Computed values

With r²SCAN+rVV10 shifted to the HSE06 gap, we obtain for C20H20N6O8Zn [P-1] a direct absorption onset at α = 1 μm⁻¹ of 3.89 eV, a calculated absorption onset energy minus bandgap of 0.04 eV, a direct absorption onset at α = 10 μm⁻¹ of 4.05 eV, a coefficient of direct absorption for 589 nm light of 0.00 per μm and an ideal solar cell efficiency η (thickness L = 0.5 μm, direct absorption) of 0.1 %. Calculations on Fe4Co [I4/m] with DFT-r2SCAN yield a V/N of 12 Å^3/atom. With DFT-r2SCAN, we obtain for Ca2Ga [P-62m] a ΔHf of -0.4 eV/atom. With r²SCAN+U+rVV10, we obtain for V(NH3)3F3 [P21/c] an average V Bader charge of 2.01 e, an average N Bader charge of -1.23 e, an average H Bader charge of 0.45 e and an average F Bader charge of -0.77 e. Calculations on Cd2(SO4)(OH)2 [P21/c] with DFT-r2SCAN yield a ΔHf of -1.4 eV/atom. With r²SCAN+U, we obtain for Na2ZnCoF7 [Imma] a closest Co–F contact distance of 1.92 angstrom, a closest Zn–F contact distance of 1.96 angstrom and a closest Na–F contact distance of 2.21 angstrom. With r²SCAN+U+rVV10, we obtain for LiMnIn2Cl5 [Cmc21] a Mn 3d orbital occupancy per atom of 5.2, a Mn 3d-band center vs. VBM (occupied states) of -3.88 eV, an In 5s orbital occupancy per atom of 1.9, an In 5s-band center vs. VBM (occupied states) of -2.35 eV, an In 5p orbital occupancy per atom of 0.8 and a Cl 3p orbital occupancy per atom of 5.6. With r²SCAN+rVV10, we obtain for AgBiIn4Se8 [R3m] a calculated energy band gap of 0.0 eV.